DFT results

a Si dangling bond (backed by three Si) near the interface of SiO2 on Si0.75Ge0.25(001) strained to Si, 0.8 Å into the Si0.75Ge0.25 from interface 2, total charge +1, reaction: Si-H → bare Si + H in a nearby bond by HSE06 (remark: one path at one site in one model; the products have a lower arrangement; this method missed its lab check) -> energy of the final state relative to the neutral passivated site alone and a hole at the valence edge of Si0.75Ge0.25 1.86 eV